DFT results

crystal, symmetry, theory, result, observed
rhombohedral IrZnMg₂O₆, "R3, #146", r2SCAN shifted to the HSE06 gap, refractive index at 589 nm (E ⊥ c) 3.56; index of refraction for c-polarized light (589 nm) 3.29, -
monoclinic C₈H₅F, "P2₁/c, #14", r2SCAN+rVV10 shifted to the HSE06 gap, "n (λ = 589 nm, E nearly ⊥ ab) 1.54; index of refraction along b at a wavelength of 589 nm 1.99; index of refraction at 4° to the a-axis for a wavelength of 589 nm 2.04", -
monoclinic SmPrCl₃, "C2/m, #12", r2SCAN+rVV10 shifted to the HSE06 gap, index of refraction along b at a wavelength of 589 nm 1.61; index of refraction at 16° to the a-axis for a wavelength of 589 nm 1.94; refractive index at 589 nm at 43° to the c axis 2.92, -
triclinic C₁₄H₁₁IN₂S, "P1̄, #2", r2SCAN+rVV10 shifted to the HSE06 gap, index of refraction at 19° to the a-axis for a wavelength of 589 nm 1.65; refractive index at 589 nm for light polarized at 39° to b 2.04; refractive index at 589 nm at 31° to the c axis 2.32, -
orthorhombic SrB₄O₇, "Pmn2₁, #31", r2SCAN shifted to the HSE06 gap, a-axis refractive index at 589 nm 1.72; index of refraction along b at a wavelength of 589 nm 1.71; index of refraction for c-polarized light (589 nm) 1.72, "refractive index = 1.7353 (at 589 nm, middle principal value), refractive index = 1.7377 (at 589 nm, greatest principal value)"
TlInMo2O8, Pnma, r2SCAN shifted to the HSE06 gap, a-axis refractive index at 589 nm 2.06; index of refraction along b at a wavelength of 589 nm 2.04; index of refraction for c-polarized light (589 nm) 2.07, -
trigonal PuCdKBr₆, "P3̄1c, #163", r2SCAN+rVV10 shifted to the HSE06 gap, refractive index at 589 nm (E ⊥ c) 1.77; index of refraction for c-polarized light (589 nm) 1.74, -
monoclinic FeCaSbO₅, "C2/c, #15", r2SCAN+U shifted to the HSE06 gap, refractive index at 589 nm at 27° to the c axis 1.90; index of refraction at 51° to the a-axis for a wavelength of 589 nm 1.94; index of refraction along b at a wavelength of 589 nm 1.99, -